Within HSE, KBaTeF (space group P4/nmm) is found to have a calculated minimum vertical gap between the valence and conduction bands of 2.94 eV and a calculated band gap with SOC of 2.68 eV. Within r²SCAN, LiNiBi(111) (space group F-43m) (remark: on the Li side of (111), nearest to Ni) is found to have a dissociative adsorption barrier of gas-phase H2 (r2SCAN) of 0.08 eV. diboron tetrafluoride (space group P2_1/c) was studied in r2SCAN+rVV10, where its crystal density equals 2.17 g/cm³, its energy above the lowest-energy combination of other phases equals 139 meV/atom and its E_coh per atom equals 5.19 eV per atom. Experimentally, B2F4 (P21/c) has a density of 1.92 g/cm³ (monoclinic, calculated from crystal structure). Within HSEsol, Sn2W3O8 (space group R3m) is found to have an average volume per atom of 15.6 Å3/atom. BaAg2TiS4 (space group I222) was studied in r²SCAN, where its crystal density equals 4.55 g/cm³, its energy above the lowest-energy combination of other phases equals 1 meV/atom and its E_coh per atom equals 4.29 eV per atom. Within r²SCAN, strontium orthoarsenate (space group R-3m) is found to have a crystal density of 4.96 g/cm³ and an E_coh per atom of 5.12 eV per atom. potassium sesquioxide (space group C2) was studied in HSE, where its calculated energy band gap equals 0.00 eV. SmAgS2 (space group I4_1md) was studied in r²SCAN (remark: 4f levels left out), where its calculated energy band gap equals 1.32 eV. Hf2Te (space group P4/nmm) was studied in r2SCAN+D3, where its layer exfoliation energy equals 34.4 meV/Å^2 and its exfoliation energy without dispersion correction equals 7.2 meV/Å^2. HfTa2Co2CuInSn2(141) (space group Imm2) (spin polarisation off) was studied in r²SCAN (remark: may be polar), where its E_surf equals 2.28 J m⁻². Na4Sn3GeP4 (space group P3m1) was studied in r2SCAN+rVV10, where its crystal density equals 3.69 g/cm³, its energy above the lowest-energy combination of other phases equals 14 meV/atom and its E_coh per atom equals 3.14 eV per atom. KBa5Po(BO3)3 (space group P6_3mc) was studied in HSE, where its calculated energy band gap equals 3.32 eV. Within GGA-PBEsol, Zr2InC MAX phase(10-11) is found to have an E_surf of 1.99 J m⁻². Within r²SCAN, B82 Ni2In(0001) (spin polarisation off) is found to have a work function Φ of 4.26 eV. Within r²SCAN, KMn5Ge3 (space group Cmcm) is found to have a ΔE_f of -0.17 eV per atom. Within HSE, K15Ga15O28(NH2)F3 (space group P1) is found to have a ΔE_f of -1.89 eV per atom.